DFT results

low-density non-crystalline InGaZnO4 (mass density 5.53 g/cm³), O atom (bonded to 1 In, 1 Ga and 1 Zn; 3.22 Å from the defect) at an O vacancy holding one H (charge +1; as H on metal; the missing O was bonded to 2 In and 1 Ga; nearest metals In at 2.1 Å, In at 2.2 Å, Ga at 2.9 Å, Zn at 3.8 Å and Zn at 4.1 Å) / r²SCAN (remark: such values missed their lab check; a learned potential made the glass) / C_Q(¹⁷O) -5.31 MHz / quadrupole asymmetry parameter η 0.85